Computed values

With rVV10, we obtain for AlBN2 (space group Pm, no. 6) a lowest ω_opt(Γ) (< 0 if imaginary) of 270.1 1/cm.